Computed values

Task: estimate the HSE06 ΔSCF on r²SCAN geometries result for an In atom (with a share of the trapped electrons; neighbours O at 2.02, 2.21 and 2.32 Å; nearest metal Zn at 2.43 Å; 2.98 Å from the defect) at an O vacancy holding one H (charge -1; as H on metal; the missing O was bonded to 3 In and 1 Ga; nearest metals Ga at 1.9 Å, In at 2.6 Å, In at 2.7 Å, In at 3.1 Å and Ga at 3.2 Å) in a-InGaZnO4 at a low density of 5.53 g/cm³ (remark: not checked against measurements; a learned potential made the glass; metals trap two of the electrons, and in HSE06 such forms are almost never as stable as charge +1; includes a lasting rearrangement of the glass; without the cell's charged background, about 0.2 eV higher per unit of positive charge).
Answer: core-level In 3d binding-energy shift (relative to its element's mean in the defect-free film) -0.36 eV

Q: What does r²SCAN ΔSCF give for an In atom (neighbours O at 2.10, 2.18, 2.22 and 2.32 Å; H at 1.78 Å; nearest metal In at 3.27 Å; 1.77 Å from the defect) at an O vacancy holding one H (charge +1; as H on metal; the missing O was bonded to 4 In; nearest metals In at 1.8 Å, In at 2.6 Å, In at 2.6 Å, In at 3.6 Å and In at 3.6 Å) in a-In2O3 (remark: not checked against measurements; a learned potential made the glass; includes a lasting rearrangement of the glass; without the cell's charged background, about 0.2 eV higher per unit of positive charge)?
A: The core-level In 3d binding-energy shift (relative to its element's mean in the defect-free film) is 0.06 eV.

Task: estimate the HSE06 ΔSCF on r²SCAN geometries result for an In atom (with a share of the trapped electrons; neighbours O at 2.12, 2.19, 2.26 and 2.32 Å; nearest metal Ga at 2.67 Å; 1.79 Å from the defect) at an O vacancy (charge 0; the missing O was bonded to 3 In and 1 Ga; nearest metals In at 1.8 Å, Ga at 1.9 Å, In at 2.6 Å, In at 3.4 Å and In at 3.6 Å) in amorphous In-Ga-Zn-O (In:Ga:Zn = 2:1:1) (remark: not checked against measurements; a learned potential made the glass).
Answer: core-level In 3d binding-energy shift (relative to its element's mean in the defect-free film) -0.42 eV